First-principles data

ordered Si1.5Ge0.5C3 (Cm, no. 8); DFT-PBEsol; ΔE_mix vs. Cm Si2C3 and Cm Ge2C3: -9.775 meV/atom
SiGeC3 (Cm, no. 8); RPA@r2SCAN; ΔE_mix vs. Cm Si2C3 and Cm Ge2C3: -0.696 meV/atom